NbSi2 [P6222], Ca on Nb's site, rich limits set by the pure elements or spontaneous vacancies, ignoring other compounds by RPBE on r2SCAN geometries (remark: not checked against measurements) => dissolution energy of Ca from bulk Ca (Nb-rich) 3.14 eV, dissolution energy of Ca from bulk Ca (Si-rich) 1.56 eV
Ti3SiC2 [P63/mmc], Na_i center by optB86b-vdW on r2SCAN geometries (remark: not checked against measurements; it pushes an atom of Si off its site) => dissolution energy of Na, referenced to bulk Na 3.93 eV
TiAlN2 [I41/amd], Re on Al's site, an ordered alloy by DFT-r2SCAN (remark: not checked against measurements) => defect formation energy of dissolved Re, chemical potentials fixed by bulk Re and bulk Al 2.71 eV
an extra Zn atom in amorphous Ta3N5, charge +2, Fermi level at mid-gap, mean over cells' lowest sites by HSE06 on r2SCAN geometries (remark: not checked against measurements; a learned potential made the glass) => solution energy with a gas-phase Zn atom as reference -3.04 eV